Q: What does r2SCAN+rVV10 give for hexagonal MoS₂(0001) covered by tetragonal SnO(001)?
A: The separation work is 0.288 J m-2, the shortest nearest-neighbor distance across the interface is 3.74 angstrom and the interface dipole potential is -0.332 eV.

Task: estimate the r2SCAN+rVV10 result for monoclinic ZrS₃(001) covered by rhombohedral NaHoS₂(101̄4).
Answer: separation work 0.338 J m-2, shortest nearest-neighbor distance across the interface 3.16 angstrom and interface dipole potential 0.213 eV

Task: estimate the r2SCAN+rVV10 result for Ni(111)/Mg₂SiO₄(100) (olivine type) (remark: this method failed a lab check: a work of adhesion's change between two substrates).
Answer: ideal work of separation (W_sep) 1.09 J m-2, work of adhesion W_ad (at most 2γ_metal) 1.09 J m-2 and wetting angle 124 deg

Q: What does r2SCAN+rVV10 give for TiO₂(100) (P4₂/mnm) covered by tetragonal RbN₃(112)?
A: The separation work is 0.577 J m-2, the shortest nearest-neighbor distance across the interface is 2.24 angstrom and the interface dipole potential is -2.26 eV.